Simulation summary

AlAgSeS (20-1) surface (Cc) by r2SCAN meta-GGA → surface energy 0.49 J/m2
Mo3S4 (R-3) by r2SCAN meta-GGA → formation energy -0.79 eV/atom
potassium yttrium diphosphate (KYP<sub>2</sub>O<sub>7</sub>) (C2/c) by r2SCAN meta-GGA → formation energy -2.90 eV/atom
Mg2PdGa3 (Cm) by r2SCAN meta-GGA → net magnetic moment 0.00 μB/atom